Calculated properties

At the PBEsol level, a film, in (111) orientation, of ordered Mg₀.₇₅Cd₀.₂₅ (ca. 13 Å thick, outermost cadmium exchanged for aluminum) shows a work function of 3.9 eV. At the PBEsol level, the (11-20) surface plane of TaNbN (P3m1) (4.6 Å thick film) shows a surface energy of 2.9 J/m2.